Task: estimate the PBEsol result for a neutral vacancy on the Ba sublattice ($\mathrm{V_{Ba}}$) (8-fold site) in Ba$_{2}$HgAsSb (P$\bar{1}$, no. 2) (relative to the pure elements, supercell of 30 atoms).
Answer: defect formation energy 4.1 eV

Q: What does PET-OMat-S (machine-learned potential) give for a neutral Ga vacancy (14-fold site) in RuRh2Ga3 (P4/mmm) (24-atom cell, from the pure elements)?
A: The defect formation energy is 2.5 eV.

Task: estimate the SOGGA result for a neutral vacancy on the S sublattice ($\mathrm{V_{S}}$) (site 5 of 5) in HfTi$_{4}$S$_{10}$ (P$\bar{3}$m1, no. 164) (relative to the pure elements, supercell of 45 atoms) (remark: doubtful: it includes the strain energy of another functional's geometry).
Answer: defect formation energy 3.7 eV

Task: estimate the PBEsol result for a neutral P interstitial in In2Al5P5As2 (R3m) (42-atom cell, from the pure elements) (remark: doubtful: it relaxed to a cell whose proportions differ from the given one's by over 8%).
Answer: defect formation energy 2.4 eV

Task: estimate the HSE06 result for neutral antisite Zn on the Pt sublattice ($\mathrm{Zn_{Pt}}$) (site 3 of 4) in Pt$_{9}$ZnSn$_{2}$ (P4/mmm, no. 123) (relative to the pure elements, supercell of 24 atoms) (remark: doubtful: it includes the strain energy of another functional's geometry).
Answer: defect formation energy -0.1 eV

Q: What does PET-OMat-S (machine-learned potential) give for a neutral vacancy on the Co sublattice ($\mathrm{V_{Co}}$) in RhCo$_{2}$Ni$_{3}$Al$_{6}$ (P4/mmm, no. 123) (relative to the pure elements, supercell of 48 atoms)?
A: The defect formation energy is 1.2 eV.

Q: What does PET-MAD-S 1.6 (machine-learned potential) give for neutral antisite Nb on the Hf sublattice ($\mathrm{Nb_{Hf}}$) in Hf$_{2}$NbAl (Cmcm, no. 63) (relative to the pure elements, supercell of 32 atoms)?
A: The defect formation energy is 0.1 eV.

Q: What does SevenNet-0 (machine-learned potential) give for a neutral interstitial O atom ($\mathrm{O_{i}}$) in Y$_{3}$Zn$_{2}$Ga (P4/mmm, no. 123) (relative to the pure elements, supercell of 24 atoms)?
A: The defect formation energy is -4.1 eV.

Task: estimate the r2SCAN+D4 result for a neutral vacancy on the Ba sublattice ($\mathrm{V_{Ba}}$) (16-fold site) in Ba$_{5}$Al$_{6}$ (P$\bar{6}$m2, no. 187) (33-atom supercell, Al-rich conditions).
Answer: defect formation energy 1.0 eV

Q: What does r2SCAN+D3(BJ)-ATM give for a neutral H interstitial in YPd7Si2 (I4/mmm) (30-atom cell, from the pure elements)?
A: The defect formation energy is 0.1 eV.

Task: estimate the HSE06 result for a neutral interstitial Li atom ($\mathrm{Li_{i}}$) in Mn$_{3}$TeO$_{8}$ (P2, no. 3) (relative to the pure elements, supercell of 24 atoms) (remark: doubtful: it includes the strain energy of another functional's geometry).
Answer: defect formation energy -2.8 eV

Q: What does LDA give for a neutral Ge vacancy (site 2 of 7) in Sn2Ge7C3 (Cm) (48-atom cell, from the pure elements) (remark: doubtful: it includes the strain energy of another functional's geometry)?
A: The defect formation energy is 2.1 eV.

Q: What does r2SCAN give for a neutral vacancy on the Co sublattice ($\mathrm{V_{Co}}$) (site 5 of 6) in Co$_{6}$NiGe$_{4}$ (P3m1, no. 156) (relative to the pure elements, supercell of 33 atoms) (remark: doubtful)?
A: The defect formation energy is -0.2 eV.

Task: estimate the MACE-MPA-0 (machine-learned potential) result for a neutral interstitial Li atom ($\mathrm{Li_{i}}$) in NaAcTe$_{2}$ (R$\bar{3}$m, no. 166) (relative to the pure elements, supercell of 28 atoms).
Answer: defect formation energy -0.3 eV

Q: What does HSE06 give for a neutral vacancy on the Al sublattice ($\mathrm{V_{Al}}$) (next to 9 Al and 3 Ti) in TiAl$_{3}$ (R$\bar{3}$m, no. 166) (36-atom supercell, Ti-rich conditions) (remark: doubtful: it includes the strain energy of another functional's geometry)?
A: The defect formation energy is 1.9 eV.

Task: estimate the rVV10 result for a neutral vacancy on the S sublattice ($\mathrm{V_{S}}$) (next to 3 W) in TaWS$_{2}$Se$_{2}$ (R3m, no. 160) (relative to the pure elements, supercell of 24 atoms).
Answer: defect formation energy 3.7 eV